First-principles data

When the band of the bend of CH bonded to two C (mixed with the C-C stretch of CH bonded to two C; the highest in wavenumber of 9 such; one mode per cell) at the reacting site after the step N-H* + SiPh(OMe)3 → N-SiPh(OMe)2* + MeOH on β-Si3N4(0001) covered with NH2 (6.0 nm⁻²) and NH (6.0 nm⁻²) (A_cell = 1.5 nm²) is calculated with DFT (PBEsol) (remark: not checked against measurements; the product may have lower forms; rough, from few k-points), the IR intensity per cell summed over both in-plane directions is 0.6 km/mol. When the band of the umbrella of CH3 bonded to N (6 modes per cell) at the reacting site before the step O-Mo(NMe2)3* → O-MoH(NMe2)2* + MeN=CH2 (earlier: Mo(NMe2)4 binds at O-H and loses NMe2 as HNMe2) on (101) surface of α-cristobalite SiO2 with 4.9 Q³ silanols/nm² (A_cell = 1.6 nm²) is calculated with DFT (PBEsol) (remark: not checked against measurements; rough, from few k-points), the IR intensity per cell summed over both in-plane directions is 23 km/mol. We ran DFT (PBEsol) on the band of the bend of OH bonded to two Al (the 3rd highest in wavenumber of 3 such; 4 modes per cell) at the reacting site after the step O-H* + O-MoF5* → (O)2MoF4* + HF (earlier: MoF6 binds at O-H and loses F as HF) on α-Al2O3(0001) (hydroxylated, bridging OH: 15.3 nm⁻²) (A_cell = 1.4 nm²) (remark: not checked against measurements; the product may have lower forms; rough, from few k-points) and found that its IR intensity per cell summed over both in-plane directions is 860 km/mol. When the band of the bend of CH bonded to two C and W (mixed with the C-C stretch of CH bonded to two C and W; the highest in wavenumber of 7 such; 3 modes per cell) at the reacting site after the step aniline → NHPh* + H* (aniline dissociates at a bond to H) on W(110) with no preadsorbed species (A_cell = 1.1 nm²) is calculated with DFT (PBEsol) (remark: not checked against measurements; the product may have lower forms), the out-of-plane IR intensity per cell is 0.8 km/mol.